First-principles data

Within r2SCAN, an In atom (bonded to 4 O at 2.06 to 2.14 Å) in a-InZnO (In:Zn = 5:1) (pristine, quenched model 5) (remark: such values missed their lab check, which had only other elements; a learned potential made the glass) is found to have a quadrupole coupling constant C_Q of ¹¹⁵In of 353 MHz and an EFG asymmetry parameter η of 0.44.
Within HSE06 on r2SCAN geometries, an In atom (bonded to 5 O at 2.07 to 2.18 Å) in amorphous oxide with a metal composition of In:Ga:Zn = 3:1:1 (pristine, quenched model 5) (remark: such values missed their lab check, which had only other elements; a learned potential made the glass) is found to have a quadrupole coupling constant C_Q of ¹¹⁵In of 257 MHz.
An In atom (bonded to 6 O; 3.96 Å from the defect) at interstitial H (charge -1; as H on metal; nearest metals Ga at 1.7 Å, In at 2.0 Å, Ga at 2.6 Å, In at 3.6 Å and Ga at 3.7 Å) in a-InGaO (In:Ga = 3:1) was studied in LAK on r2SCAN geometries (remark: such values missed their lab check, which had only other elements; a learned potential made the glass; usually not the lowest form at this charge), where its quadrupole coupling constant C_Q of ¹¹⁵In equals -170 MHz.
Within HSE06 on r2SCAN geometries, an In atom (with a share of the trapped electrons; neighbours O at 2.14, 2.15, 2.24, 2.37 and 2.50 Å; nearest metal In at 2.77 Å; 2.98 Å from the defect) at interstitial H (charge -1; as a hydroxyl; nearest metals Ga at 2.4 Å, In at 2.7 Å, In at 2.8 Å, Ga at 2.8 Å and In at 3.0 Å) in a-InGaO (In:Ga = 2:1) (remark: such values missed their lab check, which had only other elements; a learned potential made the glass; it may ionize in a larger cell; metals trap two of the electrons, and in HSE06 such forms are almost never as stable as charge +1) is found to have a quadrupole coupling constant C_Q of ¹¹⁵In of -233 MHz and an EFG asymmetry parameter η of 0.17.